First-principles data

At the DFT (PBEsol) level, Cu1 N4 Sr8 (R-3m) shows a density of states within about 0.4 eV of the Fermi level of 0.286 states/eV per atom.